DFT results

At the r2SCAN level, orthorhombic La2MoN3 (Immm) shows a formation energy per atom of -1.3 eV/atom. According to r2SCAN+rVV10, triclinic MoTe3O12 (P-1) has a formation energy per atom of -1.3 eV/atom.